Ca1 O27 Sr26 (Fm3̄m, #225) / r²SCAN0 / volume per atom 16.8 Å3/atom
Ag18MnN6Se5O18 (P1) / HSEsol / volume per atom 14.5 Å3/atom